Calculated properties

compound & symmetry & case & theory & remark & result \\
\hline
polar orthorhombic (Pca21) Hf0.5Zr0.5O2 with Gd on 6.25% of the cation sites and compensating vacancies on 1.56% of the O sites & - & (001) film at +3% biaxial strain, one quasi-random Hf15Zr15Gd2O63 cell, single domain, axis 1 the long one and 3 along the polarization as counted from fluorite & GGA-PBEsol & not checked against measurements & C$_{44}$ 72 GPa; C$_{55}$ 37 GPa; C$_{66}$ 76 GPa \\
isolated Mo⁰–Re⁰ atom pair & - & lowest electronic state found, head-on collision, by centre-of-mass energy & scalar-relativistic MP2 & not checked against measurements; lacks spin-orbit coupling, which matters here; far from CCSD(T), as second order isn't enough & internuclear separation at closest approach for E = 1 eV 1.560 angstrom; internuclear separation at closest approach for E = 3 eV 1.537 angstrom; internuclear separation at closest approach for E = 10 eV 1.470 angstrom; internuclear separation at closest approach for E = 30 eV 1.345 angstrom \\
amorphous HfO$_2$ surface bearing 6.7 OH groups per nm² & - & reaction O-H* + HfCp(OMe)3 → O-Hf(OMe)3* + CpH (HfCp(OMe)3 = (cyclopentadienyl)trimethoxohafnium) at a full inhibitor layer of bis(dimethylamino)dimethylsilane (bound by SiMe2(NMe2)2 + H* → SiC4H12N* + C2H7N; 1.7 per nm²), 1.19 nm² cell & rev-vdW-DF2//r²SCAN+rVV10 & not checked against measurements; one patch of a glass that a learned potential made & ΔE$_{TS}$ (vs. separated reactants) 0.59 eV; E$_{TS}$ − E$_{IS}$, with the adsorbed state as initial state (IS) 1.28 eV; change in transition-state energy on inhibition, inhibited minus uninhibited, most favourable site on each surface 1.86 eV; ΔE, separated reactants → adsorbed products -1.37 eV; overall energy change of reaction from isolated reactants to isolated products -1.02 eV \\
gaseous RhMeCl2 & - & name: dichloro(methyl)rhodium & ωB97M-V//ωB97X-D3(BJ) & not checked against measurements; a ground state's spin is unsure & vertical ionisation energy (VIE) 9.77 eV; AIE 9.52 eV; EA (vertical) 3.21 eV; EA (adiabatic) 3.41 eV \\
bilayer model 2 of a-SiO$_2$ on top of a-InGaZnO$_4$ & - & O atom (bonded to 2 Si at 1.60 to 1.62 Å with an angle of 159°; 2.1 Å from the defect's centre; 2.5 Å into the amorphous SiO2 from the interface) at an O vacancy (charge 0; 0.4 Å into the amorphous SiO2 from the interface) in a stack & PBEsol ΔSCF on HSE06 geometries & atoms' shifts narrowly missed their lab check; one small model of the interface; includes a wider rearrangement of the stack & change in the same atom's O 1s binding energy on introducing the defect -0.65 eV; initial-state contribution to the O 1s core-level shift relative to the same atom without the defect -0.45 eV; final-state contribution to the O 1s core-level shift relative to the same atom without the defect -0.20 eV \\
borophosphosilicate glass (Si$_{28}$B$_6$P$_4$O$_{75}$, B:P:Si = 3:2:14) & - & reaction P-O + H2O → P-OH + H-O of one molecule with one P-O bond, at one 1.56 Å bond picked as typical, with the attacked P bonded to 4 O, and the leaving O to 1 P and 1 Si at an angle of 147° to the bond & r²SCAN+rVV10 & this method missed its lab check on reaction energies; the glass is a bond-switching model & ΔG$_{rxn}$ (25 °C, each gas at 1 bar) 0.03 eV; ΔG$_{rxn}$ (400 °C, each gas at 1 bar) 0.66 eV; ΔG$_{rxn}$ (900 °C, each gas at 1 bar) 1.48 eV \\
hydroxylated rutile SnO2(110), with 4.7 terminal OH and 4.7 bridging OH per nm², after adsorbing 1.6 HF per nm² & - & removal of one surface atom as H2O(g), 1.29 nm² cell & r²SCAN+rVV10 & not checked against measurements; an upper bound; sensitive to the slab's thickness & removal energy at the easiest site found, with any ligands taken from the surface 0.82 eV \\
Si(001)-(2×1):H surface, apart from the reacting sites & - & reaction BCl3(g) → BCl2* + Cl* (dissociative adsorption; BCl2 goes to the Ge atom and Cl to the Si atom) at the two atoms of one dimer (bare Si and bare Ge), 2.36 nm² cell & rev-vdW-DF2//r²SCAN+rVV10 & not checked against measurements & pre-reaction adsorption energy, negative when bound -0.38 eV; reaction energy relative to the separated reactants -1.82 eV \\
otherwise clean Si(001)-2×1 & - & reaction CH2* → CH* + H* (decomposition of an adsorbed fragment; the group's H moves to a surface Si atom that is two bonds from its site) bridging the two atoms of one dimer (Si and Si), 2.36 nm² cell & transition-state theory on rev-vdW-DF2//r²SCAN+rVV10 & r2SCAN+rVV10 missed its lab check on barriers & log10 k (k in s⁻¹) at 400 °C -2.1; log10 k (k in s⁻¹) at 600 °C 1.4; log10 k (k in s⁻¹) at 800 °C 3.6; log10 k (k in s⁻¹) at 1000 °C 5.2 \\
amorphous HfO$_2$ on an amorphous InGaZn$_4$O$_7$ substrate & - & O atom (bonded to 2 Zn at 2.02 to 2.04 Å and 2 Hf at 2.11 to 2.20 Å; 0.6 Å into the amorphous InGaZn4O7 from the interface) in a stack & HSE & one small model of the interface & ground-state IAO charge of O -1.05 e \\
Hf & P6$_3$/mmc & interstitial cobalt (Co$_{\mathrm{i}}$) diffusion & r²SCAN & - & μ(Co) at the transition state 0.0 μB; relaxation volume at the saddle point 14.6 Å³; shortest Co-Hf interatomic distance at the saddle point 2.21 angstrom \\
gaseous GaCl(OH)⁺ & - & singlet, cation of: chloro(hydroxo)gallium & ωB97X-D3(BJ) & - & distance between the gallium and chlorine atoms 2.017 angstrom; distance between the gallium and oxygen atoms 1.698 angstrom; ∠Cl–Ga–O 174 deg \\
SiC & F-43m & Ge on Si's site at the intrinsic stacking fault on (111), charge 0 & r²SCAN (VASP) & - & relaxation volume Ω$_{rel}$ in the bulk-like region distant from the fault 3.0 Å³ \\
gas-phase reaction AsEt3 + H2O → AsEt2(OH) + C2H6 & - & - & ωB97M-V//PBE0-D3(BJ) & not checked against measurements; the barrier from the reactants' complex may be much higher & one-step enthalpic barrier at 298 K, measured from the isolated reactants 259.7 kJ mol⁻¹; apparent Gibbs free energy barrier of the single step at 298 K and 1 bar, relative to infinitely separated reactants 303 kJ mol⁻¹; apparent Gibbs free energy barrier of the single step at 500 K and 1 bar, relative to infinitely separated reactants 332 kJ mol⁻¹; apparent Gibbs free energy barrier of the single step at 700 K and 1 bar, relative to infinitely separated reactants 360 kJ mol⁻¹ \\
ZnTe & - & fluorine interstitial (F$_{\mathrm{i}}$) & r²SCAN+rVV10 & - & nearest-neighbor F-Zn distance (charge state +1) 2.01 angstrom \\
Fe & Im$\bar{3}$m & (110) cleavage through a layer of substitutional Ni on Fe sites, 4.55 Ni per nm² or 1 per 4 primitive cells of the plane, neutral cell, cut between atomic planes 1.97 Å apart & r²SCAN+rVV10 on rescaled PBEsol geometries & the same calculation in PBEsol missed its lab check & change in relaxed ideal work of fracture per Ni atom (energy at the new surface minus that in the bulk, negative if embrittling) -0.25 eV; relative change in relaxed work of separation with respect to the pure crystal -3.0 % \\
In interstitial in carbon-doped oxide (SiCOH) with CH3:Si = 2:3 & - & charge +1, mean over cells & r²SCAN+rVV10 on r²SCAN geometries & not checked against measurements; the glass is a bond-switching model & diffusion barrier for 10 Å of travel starting at the global-minimum site 0.84 eV \\
TS of the ligand exchange SiHCl$_3$(g) + BCl$_3$(g) → SiCl$_4$(g) + BHCl$_2$(g) & - & singlet path & ωB97X-D3(BJ) & - & bond-forming B···H distance 1.31 angstrom; MBO(B···H) for the bond being formed 0.46 \\
non-crystalline In–Ga–Zn oxide with [In]:[Ga]:[Zn] = 4:2:3 & - & O atom (bonded to 3 In and 1 Zn; 2.83 Å from the defect) at interstitial H (charge -1; as a hydroxyl; nearest metals Zn at 2.4 Å, In at 2.6 Å, In at 2.6 Å, In at 3.0 Å and In at 3.0 Å) & r²SCAN & not checked against measurements; a learned potential made the glass; it may ionize in a larger cell; metals trap two of the electrons, and in HSE06 such forms are almost never as stable as charge +1; includes a lasting rearrangement of the glass; without the cell's charged background, about 0.2 eV higher per unit of positive charge; with the core hole its sign may differ & initial-state O 1s core-level shift (CLS) from the mean O binding energy in the defect-free film -0.20 eV; O 1s binding energy shift without final-state effects, relative to the same atom in the absence of the defect -0.30 eV \\
TiSi$_2$ & Fddd & C54 structure, axes b < a < c, in shear on (011) along [01-1], other stresses relaxed & r²SCAN & past the first instability in r2SCAN & normal strain ε$_n$ across the shear plane at γ = 21% 2.9 %; normal strain ε$_n$ across the shear plane at γ = 24.5% 3.7 %; normal strain ε$_n$ across the shear plane at γ = 28% 4.6 %; normal strain ε$_n$ across the shear plane at γ = 31.5% 5.7 % \\
SiH3(NMe2) adsorbed on bare amorphous InGaZnO4 & - & coverage 0.86 per nm², reacted: split into SiC2H8N (on O and Zn) and H (on Ga), 1 Si-H bond opened & rev-vdW-DF2//r²SCAN+rVV10 & not checked against measurements; one small patch, and a learned potential made the glass; other products may be lower & energy of reactive adsorption from the gas phase, negative for exothermic adsorption -2.82 eV \\
surface reaction HCOOH_ads → HCO_ads + OH_ads on Mo(110) with an O precoverage of 10.7 × 10¹⁴ atoms/cm² & - & 1.12 nm² cell & harmonic transition-state theory on rev-vdW-DF2 & this method missed its lab check on clean surfaces' barriers; the layer rearranges into a lower form than its reference; the layer has a lower arrangement that the search missed; the barrier may be far too high, as the path may not begin at the reactant's lowest pose; counts from the reactant's rearranged layer; the top may be too high, as its layer is in a higher form than the reactant's & log10(k$_f$/s⁻¹) at 200 °C 4.1; log10(k$_f$/s⁻¹) at 300 °C 5.5; log10(k$_f$/s⁻¹) at 400 °C 6.6 \\
amorphous Al$_2$O$_3$ surface bearing 7.2 OH groups per nm² & - & inhibitor layer of chlorotrimethylsilane (bound by SiMe3Cl + H* → SiC3H9* + HCl), 1.11 nm² cell & ωB97M-V//r²SCAN+rVV10 & r2SCAN+rVV10 missed its lab check on layers' densities and losses; one patch of a glass that a learned potential made; the slab has a lower form & reaction energy per added molecule from 0 to 0.9 per nm² -0.44 eV; reaction energy per added molecule from 0.9 to 1.8 per nm² -0.46 eV; reaction energy per added molecule from 1.8 to 2.7 per nm² -0.45 eV; reaction energy per added molecule from 2.7 to 3.6 per nm² 0.29 eV \\
amorphous gallium zinc oxide with an atomic Ga:Zn ratio of 5:1 & - & Zn atom (neighbours O at 1.89, 1.92 and 1.97 Å; nearest metal Ga at 2.91 Å; 2.0 Å from the defect) at an O vacancy holding one H (charge 0; as H on metal; the missing O was bonded to 2 Ga and 1 Zn; nearest metals Ga at 1.8 Å, Zn at 2.0 Å, Ga at 2.2 Å, Ga at 2.6 Å and Ga at 2.8 Å) & r²SCAN & not checked against measurements; a learned potential made the glass; the isotropic part lacks core polarization; this form is never the stable one in HSE06 & isotropic ⁶⁷Zn hyperfine coupling constant 141 MHz; zinc-67 principal hyperfine parameter A of smallest magnitude 134 MHz; intermediate-magnitude principal value of the ⁶⁷Zn hyperfine tensor 134 MHz; ⁶⁷Zn hyperfine coupling A$_{zz}$ (largest-magnitude principal value) 156 MHz \\
Cl at the Σ9 (114)[1-10] symmetric tilt grain boundary in fcc Rh & - & one solute atom per 1.23 nm² & GGA-PBEsol & the same calculation in r2SCAN missed its lab check & solute segregation energy to the lowest-energy site from a substitutional site in bulk Rh (negative if bound) -0.83 eV \\
ZrF$_4$ (bulk) & C2/c & etch reaction ZrF4(s) + 3 iPrOH(g) → ZrF(OiPr)3(g) + 3 HF(g) & r²SCAN+rVV10 & - & overall ΔE per removed atom 3.86 eV \\
MgIr$_3$Si$_7$ & R$\bar{3}$c & r2SCAN structure & HSE06 + Boltzmann transport with a constant mean free path & not checked against measurements & transverse ordinary magnetoresistance Δρ/ρ$_0$ (three-axis mean, B × mean free path = 100 T·nm) 1.7 %; transverse ordinary magnetoresistance Δρ/ρ$_0$ (three-axis mean, B × mean free path = 1000 T·nm) 29 %; orbital LMR at B × MFP = 100 T nm (mean of three axes) 0.85 %; orbital LMR at B × MFP = 1000 T nm (mean of three axes) 13 % \\
2H-MoS$_2$ & P6$_3$/mmc & chromium interstitial (Cr$_{\mathrm{i}}$) & r²SCAN+rVV10 with HSE06 band edges & a lower state may be missing; a charge may not be stable; such peaks were too low in GaN & free-to-bound emission peak (radiative electron capture, initial q = +2) 1.20 eV \\
Y$_5$Ni$_2$Bi & I4/mcm & - & r²SCAN & - & cell parameter a 7.724 angstrom; cell length c 13.436 angstrom \\
atomic C adlayer on Ni/Si-terminated NiSi(111) & - & 1.16 nm² cell & rev-vdW-DF2 & not checked against measurements; the surface itself rearranges & integral formation energy per adsorbate at 6.9 nm⁻², CH$_4$(g)/H$_2$(g) references 2.05 eV; integral formation energy per adsorbate at 8.6 nm⁻², CH$_4$(g)/H$_2$(g) references 2.09 eV; integral formation energy per adsorbate at 9.5 nm⁻², CH$_4$(g)/H$_2$(g) references 2.17 eV; integral formation energy per adsorbate at 10.4 nm⁻², CH$_4$(g)/H$_2$(g) references 2.23 eV \\
rutile TiO2 with 1 Sc for Ti and 1 F for O in 16 formula units & - & lowest arrangement found, stress-free, space group Cm & r²SCAN+rVV10 & not checked against measurements & calculated bandgap 2.29 eV \\
alpha-quartz SiO2 & P3221 & B on Si's site next to interstitial H, in its lowest form at each charge & HSEsol & the supercell may bias an open shell's anisotropy; not checked against measurements & gradient of formation energy against tensile biaxial strain, (001) plane, charge +1, p-type limit (E$_F$ at VBM) 45 meV/%; lowest slope of formation energy vs. tensile strain among defect orientations, uniaxial stress along [100], charge +1, Fermi level at the valence band maximum 10 meV/%; upper limit over orientations of the formation energy vs. tensile strain slope, uniaxial stress along [100], charge +1, Fermi energy at the valence band edge 25 meV/% \\